formula & symmetry & method & result \\
\hline
La-Ni-Ga compound La₂Ni₂Ga & Cmmm, No. 65 & DFT (r2SCAN) & nearest neighbours (Ni–Ni) 2.47 Å; nearest neighbours (Ni–Ga) 2.74 Å; nearest neighbours (La–Ni) 2.93 Å \\
Sc-Zr-Pt-Cu compound ScZrPtCu & F4̄3m, No. 216 & DFT (r2SCAN) & unscreened plasma energy of free electrons 3.54 eV; lowest plasmon 12.83 eV; plasmonic quality −ε1/ε2 at 633 nm 0.44; sunlight absorbed by an opaque piece 42 %; daylight through a 10 nm film 50 %; mean interband ε2 from 800 to 2500 nm 42 \\